First-principles data

diamond-cubic Ge (Fd-3m), Au on Ge's site, at the measured lattice, charge 0, spin 1/2, about Cs symmetry, nucleus: Au with 4 Ge at 2.42 to 2.48 Å, part of the defect, 2.48 Å from the atom with the most spin / PBEsol on HSE06 geometries (remark: sensitive to the k-mesh) / net spin on the atom (in its Voronoi cell) 0.114 electrons